Within r²SCAN with HSE06 band edges, Mg-site vanadium in magnesium sulfate [No. 63] is found to have an emission linewidth at 300 K for electron capture by the +1 charge state of 0.82 eV.

Within r²SCAN with HSE06 band edges, Hf-site Nb in BaHf$_{2}$O$_{5}$ [No. 12] (Wyck. 4i, x/a = 0.46, y/b = 0, z/c = 0.29) is found to have a photoluminescence linewidth at 300 K for recombination of a valence-band hole with the defect in charge state 0 of 0.73 eV.

Within HSE, substitutional N in silicon is found to have an emission linewidth at 300 K for electron capture by the +1 charge state of 0.30 eV.

A Cr interstitial in bixbyite indium oxide [No. 206] was studied in DD-RSH-CAM, where its emission linewidth at 300 K for electron capture by the +4 charge state equals 0.86 eV.

Within r²SCAN with HSE06 band edges, V on Mg's site in Mg2PN3 [Cmc21] is found to have a photoluminescence linewidth at 300 K for recombination of a valence-band hole with the defect in charge state 0 of 0.64 eV.

Within r²SCAN with HSE06 band edges, Nb-site W in Ba$_{2}$LaNbO$_{6}$ [No. 12] (remark: further charges may be stable) is found to have a photoluminescence linewidth at 300 K for recombination of a valence-band hole with the defect in charge state 0 of 0.67 eV.

A missing W atom in Tb$_{3}$WO$_{6}$(BO$_{3}$) [No. 173] was studied in r²SCAN with HSE06 band edges (remark: further charges may be stable), where its emission linewidth at 300 K for electron capture by the -1 charge state equals 0.63 eV.

S-site N in LiTlS [No. 129] was studied in r²SCAN+rVV10 with HSE06 band edges, where its emission linewidth at 300 K for electron capture by the 0 charge state equals 0.38 eV.